Crystal & Symmetry & Functional & Result \\
\hline
CsCrW2O8 & P-3m1 & HSE06 & maximum absolute local magnetic moment on Cr (atomic-sphere integration) 2.42 μ_B \\
Ca2ZnFeO6 & R-3 & HSE06 & maximum absolute local magnetic moment on Fe (atomic-sphere integration) 3.00 μ_B; maximum absolute local magnetic moment on O (atomic-sphere integration) 0.19 μ_B; maximum absolute local magnetic moment on Zn (atomic-sphere integration) 0.11 μ_B \\
As2 Cu1 Fe2 H2 O10 & P$\bar{1}$ & HSE06 & maximum absolute local magnetic moment on Fe (atomic-sphere integration) 3.93 μ_B; maximum absolute local magnetic moment on Cu (atomic-sphere integration) 0.72 μ_B; maximum absolute local magnetic moment on O (atomic-sphere integration) 0.31 μ_B \\
Cs2ReO2Cl4 & I4/mmm & HSE06 & maximum absolute local magnetic moment on Re (atomic-sphere integration) 0.39 μ_B \\
Ca1 Sb2 Sr3 & Ibam & HSE06 & maximum absolute local magnetic moment on Ca (atomic-sphere integration) 0.25 μ_B; maximum absolute local magnetic moment on Sr (atomic-sphere integration) 0.21 μ_B \\
KMgBe2F8 & P-1 & HSE06 & maximum absolute local magnetic moment on F (atomic-sphere integration) 0.44 μ_B \\
Ca1 Fe1 O6 Te1 & P$\bar{3}$1c & HSE06 & maximum absolute local magnetic moment on Fe (atomic-sphere integration) 3.37 μ_B; maximum absolute local magnetic moment on O (atomic-sphere integration) 0.11 μ_B \\
Br8 Co2 Cs1 Pb1 & R$\bar{3}$ & HSE06 & maximum absolute local magnetic moment on Co (atomic-sphere integration) 2.55 μ_B; maximum absolute local magnetic moment on Pb (atomic-sphere integration) 0.13 μ_B \\
Eu2CrO3 & Immm & HSE06 & maximum absolute local magnetic moment on Eu (atomic-sphere integration) 6.66 μ_B; maximum absolute local magnetic moment on Cr (atomic-sphere integration) 2.73 μ_B \\
As2 O9 V3 & P4bm & HSE06 & maximum absolute local magnetic moment on V (atomic-sphere integration) 0.72 μ_B; maximum absolute local magnetic moment on O (atomic-sphere integration) 0.11 μ_B \\
MnCr2V3(PO4)6 & P1 & HSE06 & maximum absolute local magnetic moment on Mn (atomic-sphere integration) 4.11 μ_B; maximum absolute local magnetic moment on Cr (atomic-sphere integration) 2.56 μ_B; maximum absolute local magnetic moment on V (atomic-sphere integration) 1.50 μ_B \\
Cr4 O13 Si4 & P$\bar{1}$ & HSE06 & maximum absolute local magnetic moment on Cr (atomic-sphere integration) 3.13 μ_B \\